Crystal	Symmetry	Functional	Result
hexagonal GaN2SbTi4	P-6m2	r²SCAN	magnetisation 0.049 T; spin polarisation at Fermi level 6 %
monoclinic Ga2Sn2Ti5	P2_1/c	r²SCAN	magnetisation 0.13 T; spin polarisation at Fermi level -3 %
tetragonal Ca4CoO14Si4Zn	P-4	r2SCAN+U	magnetisation 0.11 T
double perovskite IrLa2O6Zn	-	r²SCAN	magnetisation 0.092 T
tetragonal Ca2F6Ni	P4_2/mnm	r2SCAN+U	magnetisation 0.18 T
orthorhombic Cr2CuO8Pu	Cmmm	r2SCAN+U	magnetisation 0.45 T; spin polarisation at Fermi level 100 %
tetragonal FePt4	I4/m	r²SCAN	magnetisation 0.75 T; spin polarisation at Fermi level -58 %
tetragonal Pd2PtRh	P4/mmm	r²SCAN	magnetisation 0.45 T; spin polarisation at Fermi level -11 %
triclinic Ag2Cl6CuZn	P1	r²SCAN	magnetisation 0.049 T
ZrPd5Al4	P4/mmm	r²SCAN	magnetisation 0.010 T; spin polarisation at Fermi level -5 %
La2AgPdO6	P-1	r²SCAN	magnetisation 0.086 T
monoclinic Cl6Cs2Cu2K	C2/m	r2SCAN+rVV10	magnetisation 0.034 T; spin polarisation at Fermi level -100 %
monoclinic Ag2AuBa8	C2/m	r²SCAN	magnetisation 0.011 T; spin polarisation at Fermi level 5 %
monoclinic Ba5PSb2	C2/c	r2SCAN+rVV10	magnetisation 0.034 T; spin polarisation at Fermi level 58 %
Rh4Cu3Ge	I4/mmm	r²SCAN	magnetisation 0.20 T; spin polarisation at Fermi level -41 %
monoclinic europium thiosilicate	P2_1/m	r²SCAN	magnetisation 0.98 T
Ba3Fe2TiO9	P-3m1	r2SCAN+U	magnetisation 0.18 T
orthorhombic Br2I2Pa	Pbam	r2SCAN+rVV10	magnetisation 0.059 T
monoclinic Fr2Se8U3	C2/m	r2SCAN+rVV10	magnetisation 0.046 T
triclinic C2Cr2Li3O14P2	P1	r2SCAN+U	magnetisation 0.23 T
BaMnCl6	C2/c	r2SCAN+U+rVV10	magnetisation 0.17 T
CsPuMo2O8	P-3m1	r²SCAN	magnetisation 0.22 T
Y5Mg4Ru	P4/mmm	r²SCAN	magnetisation 0.027 T; spin polarisation at Fermi level 12 %
Co2In2Ga	Immm	r²SCAN	magnetisation 0.32 T; spin polarisation at Fermi level -1 %